Formula & Space group & Case & Functional & Result \\
\hline
SrTa$_{2}$Si$_{4}$O$_{14}$ & Cm, monoclinic & gap: HSE06, wavelength: 589, thickness: 500 & r2SCAN with independent particles and HSE06's gap & variation of the optical absorption onset with polarisation 0.40 eV; linear absorption coefficient at a wavelength of 589 nm 0.00 per μm; photovoltaic efficiency limit for an absorber thickness of 500 nm 0.0 %; ion-clamped dielectric constant within the independent-particle approximation (IPA) 2.93; Abbe number V$_{d}$ 40.0 \\
Ge$_{5}$S$_{6}$ & C2/m, monoclinic & - & r2SCAN+D4 with independent particles and HSE06's gap & variation of the optical absorption onset with polarisation 1.24 eV; photovoltaic efficiency limit for an absorber thickness of 500 nm 29.5 %; ion-clamped dielectric constant within the independent-particle approximation (IPA) 6.69; linear absorption coefficient at a wavelength of 589 nm 10.45 per μm \\
Sr2AuO3 & C2/m & - & r2SCAN with independent particles and HSE06's gap & variation of the optical absorption onset with polarisation 1.20 eV; ion-clamped dielectric constant within the independent-particle approximation (IPA) 6.20; photovoltaic efficiency limit for an absorber thickness of 500 nm 18.8 %; linear absorption coefficient at a wavelength of 589 nm 0.00 per μm \\
Li5Nb5WO18 & P1 & gap: HSE06, wavelength: 546, thickness: 500 & r2SCAN with independent particles and HSE06's gap & variation of the optical absorption onset with polarisation 0.04 eV; linear absorption coefficient at a wavelength of 546 nm 0.00 per μm; photovoltaic efficiency limit for an absorber thickness of 500 nm 0.0 %; ion-clamped dielectric constant within the independent-particle approximation (IPA) 4.21; Abbe number V$_{d}$ 31.4 \\
BAsO$_{3}$ & Pna2$_{1}$, orthorhombic & gap: HSE06, wavelength: 355, thickness: 500 & r2SCAN with independent particles and HSE06's gap & variation of the optical absorption onset with polarisation 0.12 eV; linear absorption coefficient at a wavelength of 355 nm 0.00 per μm; photovoltaic efficiency limit for an absorber thickness of 500 nm 0.0 %; ion-clamped dielectric constant within the independent-particle approximation (IPA) 2.70; Abbe number V$_{d}$ 40.6 \\
vanadium(II) oxide (VO) & Pmmn, orthorhombic & gap: own, wavelength: 589, thickness: 500 & r2SCAN+U with independent particles and r2SCAN+U's gap & variation of the optical absorption onset with polarisation 0.19 eV; linear absorption coefficient at a wavelength of 589 nm 0.00 per μm; photovoltaic efficiency limit for an absorber thickness of 500 nm 4.6 %; ion-clamped dielectric constant within the independent-particle approximation (IPA) 5.81 \\
terbium copper oxide TbCuO$_{3}$ & Pnma, orthorhombic & - & r2SCAN+U with independent particles and r2SCAN+U's gap & variation of the optical absorption onset with polarisation 0.07 eV; ion-clamped dielectric constant within the independent-particle approximation (IPA) 11.35; linear absorption coefficient at a wavelength of 589 nm 49.30 per μm; photovoltaic efficiency limit for an absorber thickness of 30 nm 23.0 % \\
bismuth orthoniobate (BiNbO$_{4}$) & C2/c, monoclinic & gap: HSE06, wavelength: 450, thickness: 500 & r2SCAN with independent particles and HSE06's gap & variation of the optical absorption onset with polarisation 0.36 eV; linear absorption coefficient at a wavelength of 450 nm 0.00 per μm; photovoltaic efficiency limit for an absorber thickness of 500 nm 0.2 %; ion-clamped dielectric constant within the independent-particle approximation (IPA) 5.79; Abbe number V$_{d}$ 18.5 \\
Zn4Sn2SeS3Cl8 & Pm & - & r2SCAN+rVV10 with independent particles and HSE06's gap & variation of the optical absorption onset with polarisation 0.92 eV; ion-clamped dielectric constant within the independent-particle approximation (IPA) 4.47; photovoltaic efficiency limit for an absorber thickness of 500 nm 7.8 %; linear absorption coefficient at a wavelength of 589 nm 0.12 per μm \\
titanium vanadium oxide TiVO$_{3}$ & R$\bar{3}$, rhombohedral & gap: HSE06, wavelength: 589, thickness: 500 & r2SCAN+U with independent particles and HSE06's gap & variation of the optical absorption onset with polarisation 0.00 eV; linear absorption coefficient at a wavelength of 589 nm 51.10 per μm; photovoltaic efficiency limit for an absorber thickness of 500 nm 19.8 %; ion-clamped dielectric constant within the independent-particle approximation (IPA) 7.81 \\
bismuth scandium sulfide BiScS$_{3}$ & Pnma, orthorhombic & gap: own, wavelength: 589, thickness: 500 & r2SCAN with independent particles and r2SCANh's gap & variation of the optical absorption onset with polarisation 0.08 eV; linear absorption coefficient at a wavelength of 589 nm 0.00 per μm; photovoltaic efficiency limit for an absorber thickness of 500 nm 5.7 %; ion-clamped dielectric constant within the independent-particle approximation (IPA) 8.97 \\
cadmium zinc selenide Cd$_{4}$ZnSe$_{5}$ & R3m, rhombohedral & - & r2SCAN with independent particles and HSE06's gap & variation of the optical absorption onset with polarisation 0.10 eV; ion-clamped dielectric constant within the independent-particle approximation (IPA) 6.17; photovoltaic efficiency limit for an absorber thickness of 30 nm 7.6 %; linear absorption coefficient at a wavelength of 589 nm 4.91 per μm \\
strontium silver copper oxide Sr$_{2}$AgCuO$_{4}$ & C2/m, monoclinic & - & r2SCAN+U with independent particles and r2SCAN+U's gap & variation of the optical absorption onset with polarisation 2.25 eV; ion-clamped dielectric constant within the independent-particle approximation (IPA) 10.34; linear absorption coefficient at a wavelength of 589 nm 14.55 per μm; photovoltaic efficiency limit for an absorber thickness of 50 nm 10.6 % \\
K$_{4}$Pr$_{2}$Se$_{3}$S$_{4}$ & P2, monoclinic & - & r2SCAN+rVV10 with independent particles and HSE06's gap & variation of the optical absorption onset with polarisation 0.69 eV; ion-clamped dielectric constant within the independent-particle approximation (IPA) 5.21; photovoltaic efficiency limit for an absorber thickness of 500 nm 19.7 %; linear absorption coefficient at a wavelength of 589 nm 4.90 per μm \\
Bi2Ti2O7 & P32 & gap: own, wavelength: 589, thickness: 500 & r2SCAN with independent particles and r2SCANh's gap & variation of the optical absorption onset with polarisation 0.00 eV; linear absorption coefficient at a wavelength of 589 nm 0.00 per μm; photovoltaic efficiency limit for an absorber thickness of 500 nm 0.4 %; ion-clamped dielectric constant within the independent-particle approximation (IPA) 5.95; Abbe number V$_{d}$ 15.2 \\
Ba$_{16}$GeO$_{17}$ & P2$_{1}$/m, monoclinic & - & r2SCAN+rVV10 with independent particles and HSE06's gap & variation of the optical absorption onset with polarisation 1.57 eV; ion-clamped dielectric constant within the independent-particle approximation (IPA) 3.96; photovoltaic efficiency limit for an absorber thickness of 500 nm 18.5 %; linear absorption coefficient at a wavelength of 589 nm 2.46 per μm \\
Y4Si3H4Br4F10 & C2/m & - & r2SCAN with independent particles and HSE06's gap & variation of the optical absorption onset with polarisation 2.65 eV; ion-clamped dielectric constant within the independent-particle approximation (IPA) 3.27; photovoltaic efficiency limit for an absorber thickness of 500 nm 2.8 %; linear absorption coefficient at a wavelength of 589 nm 0.00 per μm \\
lithium vanadium disulfide (LiVS$_{2}$) & C2/m, monoclinic & - & r2SCAN+rVV10 with independent particles and HSE06's gap & variation of the optical absorption onset with polarisation 0.30 eV; ion-clamped dielectric constant within the independent-particle approximation (IPA) 8.70; linear absorption coefficient at a wavelength of 589 nm 10.28 per μm \\